Calculated properties

At the r2SCAN level, the (100) surface of Cs2CdGeTe4 in I-42m (18.0 Å film) shows an E_surf of 0.2 J/m². At the PBEsol level, Pb3Sn2Se2Te3 in C2/m shows an E_f of -0.4 eV atom⁻¹. At the PBEsol level, Ta substituting for Th in Rb2Li2ThO4 in C2/m (25% Ta) (remark: doubtful: the moment doesn't fit the electron count, so bands are partly filled on this k-mesh) shows a net μ_spin per cell of 0.778 μB and a max. atomic spin moment ms of 0.047 μB. According to PBEsol, a Zn(Al) center (14-fold site) in Ru2PtAl3 in Cmmm (substituted fraction x = 1/12) has a ΔE_sub of 1.6 eV. At the HSE06 level, an Ag(Au) center (next to 6 Au, 6 La and 2 Sr) in SrLa5Au6 in C2/m (substituted fraction x = 1/18) shows an average DOS within approximately ±0.4 eV of the Fermi level of 0.624 states/eV per atom. At the r2SCAN level, a P(N) center (site 2 of 3) in Hf4Zr2CN5 in C2/m (substituted fraction x = 1/15) (remark: doubtful) shows a ΔE_sub of 3.3 eV. According to SCAN+rVV10, an ultrathin sheet of HfPt2S3Se3 in Cm (1 monolayer) (remark: doubtful) has an ionization potential of 5.8 eV. According to vdW-DF2, a Pb(In) center (site 7 of 7) in In7AsSb6 in Cm (substituted fraction x = 1/21) (remark: doubtful: it includes the strain energy of another functional's geometry) has a ΔE_sub of 0.6 eV. At the HSEsol level, an As(Ga)⁰ center (site 4 of 4) in Ga8P7As in Fmm2 (32-atom supercell) shows a calculated maximum gap around the Fermi energy of 0.583 eV and a calculated E_LUMO − E_HOMO of 0.583 eV. At the HSE06 level, FrCs3CuBr3 in Amm2 shows an average volume per atom of 51 A^3/atom. At the PBEsol level, a V(Ti)⁰ center in TiPbO4 in I4_1md (24-atom supercell) (remark: doubtful: the cell's symmetry or starting geometry may have kept it from a lower structure) shows a net μ_spin per cell of 4 μB. According to HSE06, a Li(Ir) center in A15 Mo3Ir (substituted fraction x = 1/8) (remark: doubtful: it includes the strain energy of another functional's geometry) has a ΔE_sub of 1.5 eV. According to MS1, a Mo(W)⁰ center (site 2 of 3) in W3MoS5Te3 in P3m1 (36-atom supercell) has a calculated E_LUMO − E_HOMO of 0.000 eV. At the vdW-DF level, a La(Lu) center in LuMoO4 in C2/c (substituted fraction x = 1/4) shows an average DOS within approximately ±0.4 eV of the Fermi level of 0.280 states/eV per atom, a spin polarization near EF of 81.92 %, a net μ_spin per cell of 3.976 μB and a max. atomic spin moment ms of 0.759 μB. At the r2SCAN level, Sr3CaAu2P2 in Cm (remark: doubtful) shows a harmonic average of the effective mass of holes over crystal directions of 1.583 m0. At the r2SCAN level, a (11-20)-oriented SrAl2H2 surface in P-3m1 (11.3 Å slab) shows a work function φ of 3.8 eV. At the r²SCAN+rVV10 level, Sc5CoZn4 in P4/mmm shows an average DOS within approximately ±0.4 eV of the Fermi level of 0.665 states/eV per atom, a spin polarization near EF of 4.46 % and a max. atomic spin moment ms of 1.410 μB. According to PET-OMat-S (machine-learned potential), Br substituting for S in ZrPS in C2/m (1 in 10) has a ΔE_sub of 0.3 eV. According to HSE06+D3(BJ), an ultrathin sheet of VSnS4 in Pmn2_1 (1 monolayer) (remark: doubtful) has an E_vac − E_CBM of 6.4 eV. According to HSEsol, a (001) film of LaSn (about 13 Å thick, with Sr for the outermost La) has an average DOS within approximately ±0.2 eV of the Fermi level of 0.680 states/eV per atom. At the optB86b-vdW level, Ru3Ni in P-6m2 (remark: doubtful: it includes the strain energy of another functional's geometry) shows an E_f of 0.1 eV atom⁻¹. According to HSE06, ZnGa3Al12 in P4/mmm has an average DOS within approximately ±0.4 eV of the Fermi level of 0.358 states/eV per atom. At the r2SCAN level, TaMoRu3Pt3 in P-6m2 shows an average DOS within approximately ±0.4 eV of the Fermi level of 0.584 states/eV per atom. At the r2SCAN level, Ag2InSe2S in Cc shows a minimum interatomic distance of 2.462 angstrom.